Computed values

* the reaction SiCl3F* → SiCl3* + F* on Si-terminated MnP-type RhSi(011) (axes b < a < c): harmonic transition-state theory on r2SCAN+rVV10//rev-vdW-DF2 (remark: the same calculation in rev-vdW-DF2 missed its lab check on barriers; further bonds break past the saddle) log10 of the forward rate constant in s⁻¹ at 200 °C 2.3, log10 of the forward rate constant in s⁻¹ at 300 °C 4.0, log10 of the forward rate constant in s⁻¹ at 400 °C 5.2, log10 of the reverse rate constant in s⁻¹ at 300 °C, per site at unit coverages -6.0, log10 of the reactive uptake coefficient per gas-surface collision at T = 300 °C -8.1
* surface reaction CH2C(O)CCO* + O* ⟶ CHC(O)CCO* + OH* on the Ir(211) slab: harmonic transition-state theory on r2SCAN+rVV10//rev-vdW-DF2 (remark: the same calculation in rev-vdW-DF2 missed its lab check on barriers) log10 k_fwd (s⁻¹ per site, unit coverages) at 200 °C -4.8, log10 k_fwd (s⁻¹ per site, unit coverages) at 300 °C -1.8, log10 k_fwd (s⁻¹ per site, unit coverages) at 400 °C 0.4, log10 of the reverse rate constant in s⁻¹ at 300 °C, per site at unit coverages -1.9